Simulation summary

| compound | symmetry | system | functional | remark | result |
|---|---|---|---|---|---|
| V2O3(SeO3)2 | P2_1/c | interstitial vanadium | HSE06 | further charges may be stable | ε(5+/4+) − E_v 0.06 eV; E_c − ε(5+/4+) 3.24 eV; ε(4+/3+) − E_v 0.83 eV; E_c − ε(4+/3+) 2.47 eV; ε(3+/2+) − E_v 1.42 eV; E_c − ε(3+/2+) 1.89 eV |
| Cd2MnBr6 | P-31m | - | HSE06 | - | theoretical bandgap in the monolayer limit 4.30 eV |
| Ca2AlO3Br | P4/nmm | - | HSE06 | - | theoretical bandgap in the monolayer limit 5.81 eV |
| α-Si3N4 | P31c | interstitial O | r²SCAN with HSE06 band edges | - | number of unpaired electrons per defect of charge +1 1; number of unpaired electrons per defect of charge 0 0.00; number of unpaired electrons per defect of charge -2 0.00 |
| monoclinic InVO4 | C2/m | (001) surface plane, O termination above V, from the bulk band edges | r2SCAN | - | electron affinity (EA) 5.14 eV |
| TbMgCo4 | F-43m | (110) surface plane, 2 Co termination above TbMgCo2 | r2SCAN | - | E_vac − E_F 3.90 eV |
| Sr2ZnPdO5 | Cmc2_1 | zinc vacancy | DD-RSH-CAM | - | ε(2+/1+) − E_v 0.75 eV; E_c − ε(2+/1+) 2.19 eV; ε(1+/0) − E_v 1.12 eV; donor ionization energy (1+/0) 1.82 eV; acceptor ionization energy (0/1−) 1.59 eV; E_c − ε(0/1−) 1.36 eV |
| fluorite-type CaF2 | - | bromine diffusing interstitially, 1- charge state | r2SCAN | - | E_mig within the (1 1 1) plane 0.28 eV; upper limit of the migration energy for three-dimensional diffusion 0.45 eV |